GaLa3Br3 in #221 was studied in r2SCAN+rVV10, where its ΔE_f equals -1.61 eV atom⁻¹.
Within r2SCAN+rVV10, ZnSiAsP in #24 is found to have a ΔE_f of -0.32 eV atom⁻¹.
Within r2SCAN, AuTa5TiGe in #25 is found to have a ΔE_f of -0.16 eV atom⁻¹.
Hf2Al3 in Fdd2 was studied in r2SCAN, where its ΔE_f equals -0.48 eV atom⁻¹.
SnPtNi5Te2 in #107 was studied in r2SCAN, where its ΔE_f equals -0.14 eV atom⁻¹.
RbHClF in #8 was studied in r2SCAN, where its ΔE_f equals -1.94 eV atom⁻¹.
InScAu2S4 in #10 was studied in r2SCAN, where its ΔE_f equals -0.94 eV atom⁻¹.
AlGaTi in #141 was studied in r2SCAN, where its ΔE_f equals -0.48 eV atom⁻¹.
BaVO6P in #5 was studied in r2SCAN, where its ΔE_f equals -2.78 eV atom⁻¹.
Zr2Li3NaN4 in #164 was studied in r2SCAN, where its ΔE_f equals -1.16 eV atom⁻¹.
CaTe3 in #123 was studied in r2SCAN+rVV10, where its ΔE_f equals -0.89 eV atom⁻¹.
Within r2SCAN, PtCa2I2 in #166 is found to have a ΔE_f of -1.35 eV atom⁻¹.